Computed values

## Sc6Bi4SeS in C2/m
WC results
remark: doubtful: it includes the strain energy of another functional's geometry
ΔE_mix vs. Immm Sc3Bi2Se and Immm Sc3Bi2S: 0.299 meV atom⁻¹